Task: estimate the LDA result for the B3 beryllium telluride(110) surface (d_slab = 11.9 Å) (remark: doubtful: it includes the strain energy of another functional's geometry).
Answer: surface formation energy 0.7 J/m2

Q: What does LDA give for the ZnHgSeTe(11-20) surface (R3m, rhombohedral) (d_slab = 6.4 Å)?
A: The surface formation energy is 0.3 J/m2.

Q: What does PBEsol give for the PdPtSi2(010) surface (P21/m, monoclinic) (d_slab = 3.6 Å)?
A: The surface formation energy is 1.5 J/m2.

Task: estimate the PET-OMAD-S (machine-learned potential) result for the MoGeSi(110) surface (I4mm, tetragonal) (d_slab = 11.5 Å).
Answer: surface formation energy 1.9 J/m2

Q: What does PBEsol give for the (010) surface of ZrSiN2F2 (Fdd2) (4.9 Å film)?
A: The surface formation energy is 1.0 J/m2.

Task: estimate the PBEsol result for the (111) surface plane of Rb2PtI6 (rubidium hexaiodoplatinate) (Fm-3m, cubic) (d_slab = 19.3 Å).
Answer: surface formation energy 0.1 J/m2

Q: What does PET-OMat-S (machine-learned potential) give for the (110) surface of CoAl7 (P2/m) (7.2 Å film)?
A: The surface formation energy is 0.8 J/m2.

Task: estimate the EAM (force field) result for the (110) surface of Fe4Ni3 (C2/m) (3.9 Å film).
Answer: surface formation energy 1.8 J/m2

Task: estimate the PET-MAD-S 1.6 (machine-learned potential) result for the TiGeSi(001) surface (C2/c, monoclinic) (d_slab = 6.5 Å).
Answer: surface formation energy 1.7 J/m2

Q: What does PBE give for the Pb2SeTe(110) surface (Pmc21, orthorhombic) (d_slab = 15.9 Å) (remark: doubtful: it includes the strain energy of another functional's geometry)?
A: The surface formation energy is 0.1 J/m2.

Task: estimate the rSCAN result for the (010) surface plane of Y2O3 (yttrium oxide) (Pbcn, orthorhombic) (d_slab = 8.7 Å) (remark: doubtful: it includes the strain energy of another functional's geometry).
Answer: surface formation energy 1.6 J/m2
Measurements on Y2O3 (cubic, Ia-3) find a mean surface energy of 1.66 J/m² (surface enthalpy).

Q: What does PBE give for the TiWO4(001) surface (P21/c, monoclinic) (d_slab = 9.9 Å)?
A: The surface formation energy is 0.7 J/m2.